First-principles data

1. Mg2AlO2(BO3) [Pbam], (201) surface: r²SCAN+rVV10 ionization potential 5.46 eV
2. sodium nickel cobalt oxide (NaNi2CoO6) [P2/m], (001) facet, non-spin-polarized: r²SCAN+U+rVV10 ionization potential 6.38 eV
3. AgScInO3(OH) [P2_1/m], (001) facet: DFT-r2SCAN ionization potential 5.04 eV
4. (11-2)-oriented Zr3O3N2 surface [C2/c]: DFT-r2SCAN ionization potential 5.54 eV
5. zirconium titanium nitride (Zr2TiN4) [Pnma], (100) facet: DFT-r2SCAN ionization potential 4.90 eV
6. copper tantalum oxide (CuTaO3) [P2_1/c], (11-1) facet: r²SCAN+U+rVV10 ionization potential 6.00 eV
7. praseodymium scandium gallium oxide (Pr2ScGaO6) [P2_1/c], (112) facet: DFT-r2SCAN (remark: 4f levels left out) ionization potential 6.25 eV
8. (001)-oriented LTO La2CuO4 surface: r²SCAN+U+rVV10 ionization potential 4.92 eV